First-principles data

LaGa2 [#191], element: Ga by DFT (r2SCAN) -> Vzz(Ga) -0.21 10²¹ V/m², EFG asymmetry parameter η at Ga 0.00, nuclear quadrupole coupling constant (NQCC) of gallium-69 0.87 MHz, ν_NQR(⁶⁹Ga) 0.43 MHz
Ti2GaN [P63/mmc], element: Ga by DFT (r2SCAN) -> Vzz(Ga) -14.62 10²¹ V/m², EFG asymmetry parameter η at Ga 0.00, nuclear quadrupole coupling constant (NQCC) of gallium-69 60.46 MHz, ν_NQR(⁶⁹Ga) 30.23 MHz
IrGa2 [#63], element: Ga by r2SCAN+rVV10 -> Vzz(Ga) -10.12 10²¹ V/m², EFG asymmetry parameter η at Ga 0.84, nuclear quadrupole coupling constant (NQCC) of gallium-69 41.84 MHz, ν_NQR(⁶⁹Ga) 23.26 MHz